DFT results

| Compound | Symmetry | System | lab value | Theory | Remark | Calculated electronic band gap [eV] |
|---|---|---|---|---|---|---|
| Rb2Mg2AsSb | P4mm | - | - | DD-r2SCANH | - | 2.10 |
| CdBa₂Se₂F₂ | P-4m2 | - | - | mTASK | - | 3.54 |
| Ga6P2As3Sb | P3m1 | on the lattice of Al6P2As3Sb | - | HISS | - | 0.57 |
| BiInO₃ | R-3 | - | - | hybrid DFT (HSE06) | - | 2.84 |
| delta′-NbN | P6₃/mmc | +1.5% strain along the [1-100] axis, no transverse cell relaxation | unstrained NbN (phase not stated): band gap = 0 eV (a metal, no gap) | HISS | - | 0.00 |
| Ga₆N₂P₃As | P3m1 | +1% equibiaxial strain in (0001) | - | DFT (PBEsol) | - | 0.00 |
| AlSn₃Ca₂ | P1 | - | - | optB86b-vdW | - | 0.00 |
| SiTeS | I2₁2₁2₁ | - | - | PBE0-1/3 | - | 3.11 |
| InB₃P₂As₂ | Cm | - | - | PBEsol+D3(BJ) | - | 0.00 |
| InTi₅ | P-62m | +1% biaxial strain in (0001), no Poisson relaxation | - | DFT (LDA) | - | 0.00 |
| ZnPt₂Mo | P4/mmm | cell parameters taken from MoRh₂Zn | - | hybrid DFT (HSE06) | - | 0.00 |
| InGaSc₃N₅ | Imm2 | - | - | vdW-DF2 | - | 0.98 |
| CuAgO₂ | Pmmm | - | - | DFT (PBEsol) | - | 0.00 |
| delafossite CuLaO₂ | - | +1.2% equibiaxial strain in (0001) | - | DD-r2SCANH | - | 4.53 |
| Mo₂LaSi₂C | P4/mmm | uniaxial strain ∥ [110]: +2.4% | - | DFT (r2SCAN) | - | 0.00 |
| Zr3SiO | Cmcm | - | - | HSE12 | - | 0.00 |
| Mo₂NbSe₂Te₄ | P3m1 | under an applied pressure of 4.5 GPa | - | hybrid DFT (HSE06) | - | 0.00 |
| Ru₂W | P-1 | - | - | r2SCAN+SOC | - | 0.00 |
| SrSiO₃ | Pm-3m | uniaxial strain ∥ [110]: +1.5% | - | AM05 | - | 2.54 |
| BrCl | Cmcm | - | - | HSE06+D3(BJ) | doubtful: it relaxed to a cell whose proportions differ from the given one's by over 8% | 3.08 |
| Al₂Mn₇ | P-3m1 | - | - | HSE03 | - | 0.00 |
| ZnSnSeTe | Pm | - | - | DFT (r2SCAN) | - | 0.29 |
| CuAuRb₂Se₂ | C2/m | cell parameters taken from Cs₂AuCuSe₂ | - | r2SCAN+D3(BJ)-ATM | - | 1.65 |
| K₂GeF₂Cl₄ | I4/mmm | - | - | hybrid DFT (HSE06) | - | 4.56 |
| ZnInTlSiTe₄ | I222 | - | - | DFT (PBEsol) | - | 0.00 |
| Zn₂MgSe₃ | Cmc2₁ | - | - | DSH | - | 3.51 |
| WBaSe₄ | I4₁/amd | +2% biaxial strain in (001), no Poisson relaxation | - | LAK | - | 1.36 |
| tetragonal WSrO₄ | - | - | - | hybrid DFT (HSE06) | - | 5.48 |
| Zn4Se3S | P-43m | - | - | hybrid DFT (HSE06) | - | 2.60 |
| Sb₂SiO₅ | Cmc2₁ | - | - | evGW0@r2SCAN | - | 4.21 |
| ordered AlAs₀.₇₅Sb₀.₂₅ | Pmm2 | under an applied pressure of 4.5 GPa | - | hybrid DFT (HSE06) | - | 1.34 |
| GaNaTe₂ | P-3m1 | - | - | hybrid DFT (HSE06) | - | 0.37 |